Simulation summary

We ran r²SCAN+rVV10 on CsRbNaP (cesium rubidium sodium phosphide) (P3̄m1, #164) and found that its average atomic basin volume of cesium from Bader analysis is 42.0 Å³, its average atomic basin volume of rubidium from Bader analysis is 31.1 Å³, its average atomic basin volume of sodium from Bader analysis is 13.0 Å³ and its average atomic basin volume of phosphorus from Bader analysis is 54.2 Å³. When SrAlAs (strontium aluminum arsenide) (Pnma, #62) is calculated with r²SCAN+rVV10, the partial DOS of Sr 4d states at EF per eV and Sr atom is 0.054, the partial DOS of Al 3p states at EF per eV and Al atom is 0.095, the partial DOS of As 4s states at EF per eV and As atom is 0.007 and the partial DOS of As 4p states at EF per eV and As atom is 0.035. When Tl₂UZrO₆ (thallium uranium zirconium oxide) (Fm3̄m, #225) is calculated with r2SCAN, the calculated bandgap is 0.93 eV. When Ca₅P₈ (calcium phosphide) (C2/m, #12) is calculated with r2SCAN, the formation energy per atom is -1.08 eV per atom. When LiCdAsS₄ (I4̄, #82) is calculated with HSE06, the calculated minimum direct energy gap is 3.45 eV and the calculated Eg (with SOC) is 3.22 eV. We ran r²SCAN+rVV10 shifted to the HSE06 gap on C₉H₆FNO₂ (P2₁/c, #14) and found that its static refractive index n(0) is 1.83, its ε_inf is 3.35, its refractive index at 589 nm is 1.90, its double refraction at long wavelengths is 0.352, its Δn at 589 nm is 0.405 and its Abbe number Vd is 16. We ran r2SCAN on LaRu2SbN (Cmcm) and found that its L* (CIELAB colour) is 76, its a* (CIELAB colour) is 1, its b* (CIELAB color) is 1 and its chroma (C*ab) is 2. When As₈Se₃ (R3̄m, #166) is calculated with r²SCAN+rVV10, the average atomic basin volume of arsenic from Bader analysis is 21.5 Å³ and the average atomic basin volume of selenium from Bader analysis is 25.8 Å³. We ran r²SCAN+rVV10 on C₁₆H₃₂N₆NiO₁₄ (P1̄, #2) and found that its electric field gradient Vzz at Ni is -3.87 ×10²¹ V/m², its η of the EFG at Ni is 0.57, its magnitude of CQ(Ni) is 15.2 MHz and its highest ν_NQR(Ni) is 7.99 MHz. We ran r2SCAN on the Ni-Pd-Cu-Ga compound NiPdCuGa (F4̄3m, #216) and found that its N(EF) is 0.51 per eV per atom. When the Fe-Ni-Cu compound FeNi₂Cu (I4/mmm, #139) is calculated with r2SCAN, the bare plasma frequency ωpl is 6.42 eV, the vF,rms is 6.13 ×10⁵ m/s, the ρ·λ is 8.58 ×10⁻¹⁶ Ω m², the ωp,min is 6.01 eV, the ωp,max is 7.18 eV and the best-axis ρλ is 6.45 ×10⁻¹⁶ Ω m². We ran r2SCAN on CrPdAs (chromium palladium arsenide) (P6̄2m, #189) and found that its atomic volume is 15.6 Å³/atom. When Rb₂KVF₆ (rubidium potassium vanadium fluoride) (C2/m, #12) is calculated with HSE06, the calculated bandgap is 3.68 eV. When HgGa2O4 (Fd-3m) is calculated with r2SCAN, the atomic volume is 11.7 Å³/atom. We ran r²SCAN+rVV10 shifted to the HSE06 gap on Zn₄(P₂S₆)₃ (C2/m, #12) and found that its static refractive index n(0) is 2.29, its ε_inf is 5.24, its refractive index at 589 nm is 2.39, its double refraction at long wavelengths is 0.163, its Δn at 589 nm is 0.199 and its Abbe number Vd is 17. We ran r2SCAN on the V-Mn-Ru compound V₅MnRu₄ (P4/mmm, #123) and found that its formation energy per atom is -0.29 eV per atom. We ran r²SCAN+rVV10 on W₂MoTe₂Se₄ (P3m1, #156) and found that its 5p-projected electron count per Te site in the occupied bands is 4.1, its tellurium 5p band centre (filled states only, valence band top at zero) is -3.33 eV, its 4p-projected electron count per Se site in the occupied bands is 4.2 and its selenium 4p band centre (filled states only, valence band top at zero) is -3.89 eV. We ran r2SCAN on the Ca-La-Ir compound CaLaIr (Pnma, #62) and found that its volume-specific absorption cross-section σ_abs/V of a small sphere in H₂O (400–700 nm) is 15 μm²/μm³ and its volume-specific absorption cross-section σ_abs/V of a small sphere in H₂O (700–1350 nm) is 7.1 μm²/μm³. When Ag₄Se (silver selenide) (I4/m, #87) is calculated with r2SCAN, the formation energy per atom is 0.00 eV per atom. When the Ni-Pd-Zn compound NiPd₂Zn (I4/mmm, #139) is calculated with r2SCAN, the bare plasma frequency ωpl is 5.47 eV, the vF,rms is 3.96 ×10⁵ m/s, the ρ·λ is 10.3 ×10⁻¹⁶ Ω m², the ωp,min is 5.16 eV, the ωp,max is 6.04 eV and the best-axis ρλ is 10.2 ×10⁻¹⁶ Ω m². When Co7Ge4 (P-6m2) is calculated with r2SCAN, the partial DOS of Co 3d states at EF per eV and Co atom is 0.82, the partial DOS of Ge 4s states at EF per eV and Ge atom is 0.027 and the partial DOS of Ge 4p states at EF per eV and Ge atom is 0.21. We ran r2SCAN on Hf₂TiN₃ (hafnium titanium nitride) (I4/mmm, #139) and found that its bare plasma frequency ωpl is 6.83 eV, its vF,rms is 7.58 ×10⁵ m/s, its ρ·λ is 8.33 ×10⁻¹⁶ Ω m², its ωp,min is 3.73 eV, its ωp,max is 7.95 eV and its best-axis ρλ is 6.38 ×10⁻¹⁶ Ω m². When the Cr-Ni-Pd compound CrNi₂Pd₆ (C2/m, #12) is calculated with r2SCAN, the net magnetization is 0.058 T and the degree of spin polarisation at the Fermi energy is 70 %. We ran r²SCAN+U+rVV10 on FrTiBr₃ (francium titanium bromide) (C2/m, #12) and found that its magnitude of ms(Ti) with SOC is 1.62 μ_B. We ran r²SCAN+U on K2NaMoO4 (I-4) and found that its Néel temperature is 1.4 K, its mean-field critical temperature is 2.8 K, its Curie-Weiss temperature θCW is -4.9 K, its magnon energy bandwidth is 1.6 meV, its spin-wave velocity vsw (maximum) is 0.99 km/s and its slowest magnon speed is 0.34 km/s. We ran r2SCAN on Hf₅TiN₆ (hafnium titanium nitride) (C2/m, #12) and found that its modulus of elasticity in shear is 166 GPa, its modulus of elasticity is 416 GPa, its Poisson's ratio (μ) is 0.25, its density is 12.5 g/cm3, its bulk modulus (K) is 278 GPa and its universal elastic anisotropy index is 0.40. We ran r2SCAN on SmNi₂Ge₂ (samarium nickel germanide) (I4/mmm, #139) and found that its 5d-projected electron count per Sm site in the occupied bands is 2.2, its EF-referenced center of mass of the occupied Sm 5d partial DOS is -2.69 eV, its 3d-projected electron count per Ni site in the occupied bands is 8.9, its EF-referenced center of mass of the occupied Ni 3d partial DOS is -2.01 eV, its 4s-projected electron count per Ge site in the occupied bands is 1.4 and its EF-referenced center of mass of the occupied Ge 4s partial DOS is -9.27 eV. When NaAmIrH₆ (sodium americium iridium hydride) (F4̄3m, #216) is calculated with r²SCAN shifted to the HSE06 gap, the optical absorption coefficient for vertical transitions at a wavelength of 589 nm is 19 per μm and the ideal PCE at 0.5 μm absorber thickness (direct transitions only) is 32.8 %. We ran r2SCAN on the Ca-Pt-Cu compound Ca₃PtCu (Pmmn, #59) and found that its reflectance (λ = 450 nm) is 39 %, its reflectance (λ = 550 nm) is 56 %, its reflectance (λ = 633 nm) is 62 % and its reflectance (λ = 650 nm) is 63 %. We ran r2SCAN on the Li-Au-Sn compound Li₂AuSn₂ (I4₁/amd, #141) and found that its formation energy per atom is -0.47 eV per atom. We ran r2SCAN on the Nb-Pt-Zn compound NbPt₁₄Zn (P4/mmm, #123) and found that its bare plasma frequency ωpl is 4.45 eV, its vF,rms is 3.24 ×10⁵ m/s, its ρ·λ is 9.37 ×10⁻¹⁶ Ω m², its ωp,min is 3.90 eV, its ωp,max is 4.70 eV and its best-axis ρλ is 8.90 ×10⁻¹⁶ Ω m². When Sr2Au4Zn2Ga (I4/mmm) is calculated with r2SCAN, the average imaginary part of the interband relative permittivity (800–2500 nm) is 27.